Calculated properties

ordered Cs₀.₂₅Rb₀.₂₅Li₀.₅Br (Imm2), shear strain of +2.4% between the [100] and [010] directions; optPBE-vdW; CBM effective mass 0.38 m0